one-shot HSE06 on r2SCAN+rVV10 orbitals and geometries gives a Pca2_1 Hf0.5Zr0.5O2 (101) slab in vacuum (4 cation layers) (polar c axis, layer-by-layer Hf/Zr ordering, coverage of 3 H2O on each face with 1 H⁺ relocated from the positive to the negative face, both per 37 Å²) (remark: not checked against measurements; the bare film is only metastable) an energy change from the bare film (per cell, taking up H2O, negative if favorable) of -7.957 eV.
r2SCAN+rVV10 gives a Pca2_1 ZrO2 (101) slab in vacuum (8 cation layers) (polar axis [001], HCl-covered surfaces (3 HCl/37 Å² each)) (remark: not checked against measurements; includes the effect of the field from its faces' net charge; the bare film is only metastable; it may have no barrier to the lower form; only metastable) an energy change from the bare film (per HCl taken up, negative if favorable) of -1.628 eV.
r2SCAN+rVV10 gives a Pca2_1 HfO2 (010) slab in vacuum (6 cation layers) (polar along c, each face carrying 2 × 2 F in place of 2 O per 26 Å²) (remark: not checked against measurements; the bare film is only metastable; it may have no barrier to the lower form; only metastable) an energy change from the bare film (per O replaced by 2 F, taking up HF and giving off H2O, negative if favorable) of -2.765 eV and a change in ionisation energy from the bare film (from the bulk band edge, mean of both faces) of -0.17 eV.